Computed values

- epsilon-Cu3Sn (Cmcm), (010) surface: DFT-r2SCAN (remark: on (010), next to Cu) DFT-r2SCAN reaction barrier for CO$_{2}$ dissociation from the adsorbed molecular precursor 1.31 eV, r2SCAN CO$_{2}$(g) dissociative chemisorption barrier 1.234 eV, CO$_{2}$ dissociated-state energy with the fragments next to each other (r2SCAN meta-GGA) 0.96 eV, E$_{TS}$ for CO$_{2}$ dissociation in r2SCAN 1.23 eV
- PdCu$_{3}$Au$_{4}$ (P4/mmm), (1 0 4) surface plane: DFT-r2SCAN (remark: on (104), nearest to Au and Cu) DFT-r2SCAN reaction barrier for CO$_{2}$ dissociation from the adsorbed molecular precursor 1.87 eV, r2SCAN CO$_{2}$(g) dissociative chemisorption barrier 1.735 eV, CO$_{2}$ dissociated-state energy with the fragments next to each other (r2SCAN meta-GGA) 1.59 eV, E$_{TS}$ for CO$_{2}$ dissociation in r2SCAN 1.73 eV